crystal	theory	maximum atomic moment m_max within PBEsol+U+V [μ_B]
elpasolite Rb₂NaCoF₆	PBEsol+U+V (U and V by linear response)	3.04